ScMgAl₄ (F-43m, cubic) / DFT (r2SCAN) / volume 18.2 Å^3/atom
Sr₃Ge₂P₄ (P2₁/c, monoclinic) / r2SCAN+rVV10 / shear modulus of elasticity 37.7 GPa / Young's modulus 91.9 GPa / Poisson's ratio 0.22 / mass density 3.90 g/cm³ / bulk modulus B 54.5 GPa / universal anisotropy index A^U 0.57
2H-CrS₂ (P6₃/mmc, hexagonal) / hybrid DFT (HSE06) / calculated energy gap 0.96 eV
Fr₂CeAgI₆ (Fm-3m, cubic) / r2SCAN+U shifted to the HSE06 gap / photon energy at which the direct absorption coefficient reaches 10 μm⁻¹ 5.50 eV / direct absorption coefficient at 589 nm 0.00 per μm / ideal solar cell efficiency for a 0.5 μm thick absorber with direct absorption only 0.0 %
ordered Hf₀.₅Ti₀.₅AsTe (Imm2, orthorhombic) / DFT (r2SCAN) / shear modulus of elasticity 66.0 GPa / Young's modulus 158 GPa / Poisson's ratio 0.19 / mass density 8.16 g/cm³ / bulk modulus B 85.5 GPa / universal anisotropy index A^U 0.24
CsV₃O₆(TeO₃)₂ (P6₃, hexagonal) / DFT (r2SCAN) / electron effective mass m* 16.00 m0
Cs₃Pm₂BiSe₆ (C2/m, monoclinic) / r2SCAN+rVV10 / electron effective mass m* 0.61 m0
CuFeAlO₄ (P2₁, monoclinic) / r2SCAN+U / electron effective mass along c 2.7 m0 / effective electron mass in the b direction 28 m0 / electron effective mass along the a axis 36 m0
RbTaBr₆ (F-43m, cubic) / r2SCAN+rVV10 / formation enthalpy -1.31 eV/atom
Na4ZnO3 (Cc) / r2SCAN + SOC / spin-splitting energy ΔE (VB) 0.00 meV / CB spin splitting 0.00 meV
MgCoSn₂V₃(PO₄)₆ (P1, triclinic), Mössbauer signal from 119Sn nuclei / DFT (r2SCAN) / average isomer shift relative to CaSnO₃ or SnO₂ 3.93 mm/s
AgUCl₆ (C2/m, monoclinic) / r2SCAN+rVV10 / distance between the nearest uranium and chlorine atoms 2.51 Å / distance between the nearest silver and chlorine atoms 2.67 Å